Simulation summary

Task: estimate the r2SCAN+rVV10 result for a film of lithium telluride (111) on lithium sulfide (111).
Answer: work of separation 0.316 J/m², shortest distance across 2.37 Å and interface dipole 0.365 eV

Task: estimate the r2SCAN+rVV10 result for a film of PdCoO$_2$ (01$\bar{1}$2) on TbHg (100).
Answer: work of separation 3.95 J/m², shortest distance across 2.09 Å and contact potential 1.71 eV

Q: What does r2SCAN+rVV10 with HSE06 band edges give for the silicon (110)/Ba$_3$P$_2$O$_8$ (0001) heterointerface?
A: The valence offset (film less substrate) is 0.490 eV and the conduction offset (film less substrate) is -5.45 eV.

Task: estimate the r2SCAN+rVV10 with HSE06 band edges result for the sodium chloride (110)/boron phosphide (110) heterointerface.
Answer: valence offset (film less substrate) -3.76 eV and conduction offset (film less substrate) 0.975 eV

Q: What does r2SCAN give for NaTa6C6F2 in P-4m2?
A: The density is 11.33 g/cm³, the energy above competing phases is 70 meV/atom, the cohesive energy is 7.57 eV/atom and the states at Fermi level is 0.19 per eV per atom.

Task: estimate the r2SCAN+rVV10 result for a film of platinum (110) on TiW (111) [bcc (111)], fit 4.
Answer: work of separation 7.51 J/m², shortest distance across 2.52 Å and contact potential 2.10 eV

Q: What does r2SCAN+rVV10 with HSE06 band edges give for Cmc21 Si2N2O(100) on C2/c Nb2O5(100)?
A: The valence offset (film less substrate) is 0.675 eV and the conduction offset (film less substrate) is 3.22 eV.

Task: estimate the r2SCAN+rVV10 result for a film of magnesium oxide (100) on Ba$_3$P$_4$ (110).
Answer: work of separation 0.452 J/m², shortest distance across 2.77 Å and interface dipole 0.0207 eV

Q: What does r2SCAN+rVV10 give for BeGeN2 in Pna21?
A: The volume is 9.2 Å³/atom.

Q: What does HSE06 give for tetragonal MgTi$_2$O$_4$ in P4$_1$2$_1$2?
A: The calculated band gap is 1.88 eV.

Task: estimate the r2SCAN+rVV10 with HSE06 band edges result for Fm-3m Pt(110) on Pnma BaCl2(001) (remark: this method failed a lab check: a barrier's change between two metals on one substrate).
Answer: electron barrier 2.80 eV and hole barrier 3.45 eV

Q: What does r2SCAN+rVV10 give for Pm-3m CsCl(110) on Pm-3m CsPbCl3(110)?
A: The work of separation is 0.231 J/m², the shortest distance across is 3.00 Å and the interface dipole is -0.964 eV.

Task: estimate the r2SCAN+rVV10 result for a film of iridium oxide (110) on arsenic telluride (001) (remark: this method failed a lab check: work of separation).
Answer: work of separation 1.37 J/m²

Task: estimate the r2SCAN+rVV10 result for C2/m TaAs2(20-1) on P63/mmc PdTe(10-10).
Answer: work of separation 1.00 J/m², shortest distance across 2.47 Å and contact potential 0.139 eV

Q: What does r2SCAN+rVV10 give for a film of lithium fluoride (100) on praseodymium scandate (100)?
A: The work of separation is 0.611 J/m², the shortest distance across is 1.88 Å and the interface dipole is -0.863 eV.

Task: estimate the r2SCAN result for tetragonal Pt$_5$InTe$_2$ in I4/mmm.
Answer: density 13.35 g/cm³, energy above competing phases -12 meV/atom, cohesive energy 4.84 eV/atom and states at Fermi level 0.38 per eV per atom

Task: estimate the r2SCAN+rVV10 with HSE06 band edges result for P63mc CdBr2(0001) [4H polytype] on P4/n SrBr2(100).
Answer: valence offset (film less substrate) -1.27 eV and conduction offset (film less substrate) -2.89 eV

Q: What does r2SCAN+rVV10 give for a film of strontium oxide (100) on cadmium cyanamide (01$\bar{1}$2), fit 2?
A: The work of separation is 0.861 J/m², the shortest distance across is 2.30 Å and the interface dipole is -1.43 eV.

Task: estimate the r2SCAN+rVV10 result for P63/mmc Ti(0001) on Fm-3m SrO(100) (remark: this method failed a lab check: work of separation).
Answer: work of separation 1.43 J/m²

Task: estimate the r2SCAN+rVV10 with HSE06 band edges result for the hexagonal cadmium selenide (11$\bar{2}$0)/La$_3$TaO$_7$ (110) heterointerface.
Answer: valence offset (film less substrate) 0.595 eV and conduction offset (film less substrate) -2.88 eV

Task: estimate the r2SCAN result for tetragonal YHf$_6$Ru$_4$Al in P4/mmm.
Answer: net moment 0.00 μB/atom

Task: estimate the r2SCAN+rVV10 result for a film of LuPd (110) on lithium bromide (110), fit 2 (remark: this method failed a lab check: work of separation).
Answer: work of separation 0.674 J/m²

Q: What does r2SCAN give for tetragonal Th$_2$SnO$_2$ in I4/mmm?
A: The density is 9.82 g/cm³, the energy above competing phases is 14 meV/atom, the cohesive energy is 6.93 eV/atom and the states at Fermi level is 0.13 per eV per atom.

Task: estimate the r2SCAN result for a-SiO$_2$/a-HfO$_2$ (oxide layer: 50% Cs + 50% Na) (remark: a learned potential made the glass).
Answer: threshold shift -2.33 V, added thickness 2.77 Å and energy per cation from its crystalline oxide -1.46 eV

Q: What does r2SCAN+rVV10 give for a film of hexagonal cobalt (0001) on cubic zinc sulfide (111)B, fit 2?
A: The shortest distance across is 2.21 Å and the interface dipole is -0.605 eV.

Task: estimate the r2SCAN+rVV10 with HSE06 band edges result for the thallium chloride (100)/K$_2$PtS$_2$ (011) heterointerface.
Answer: valence offset (film less substrate) -1.30 eV and conduction offset (film less substrate) -1.44 eV

Task: estimate the r2SCAN+rVV10 with HSE06 band edges result for LaPt$_2$ (111)/calcium fluoride (111), fit 3 (remark: this method failed a lab check: a barrier's change between two metals on one substrate).
Answer: electron barrier 2.00 eV and hole barrier 7.49 eV

Task: estimate the r2SCAN+rVV10 with HSE06 band edges result for tantalum diantimonide (001)/rhombohedral alumina (01$\bar{1}$2) (remark: this method failed a lab check: a barrier's change between two metals on one substrate).
Answer: electron barrier 3.49 eV and hole barrier 4.71 eV

Q: What does r2SCAN+rVV10 with HSE06 band edges give for yttrium dodecaboride (110)/zinc telluride (110) (remark: this method failed a lab check: a barrier's change between two metals on one substrate)?
A: The electron barrier is 1.15 eV and the hole barrier is 0.886 eV.

Task: estimate the r2SCAN+rVV10 result for a film of PdCoO$_2$ (01$\bar{1}$5) on rhombohedral alumina (0001), fit 2.
Answer: shortest distance across 1.82 Å and interface dipole 0.150 eV

Task: estimate the HSE06 with spin–orbit coupling result for In0.125Ga0.875As0.625Sb0.375/In0.125Al0.5625Ga0.3125As0.4375Sb0.5625 on InP(001).
Answer: electron barrier from the first layer into the second 0.680 eV, hole barrier from the first layer into the second 0.103 eV, calculated first layer's gap 0.596 eV and calculated second layer's gap 1.38 eV

Task: estimate the r2SCAN result for rhombohedral Nd$_2$PtAl$_3$ in R$\bar{3}$m.
Answer: density 7.66 g/cm³, energy above competing phases 48 meV/atom and states at Fermi level 0.47 per eV per atom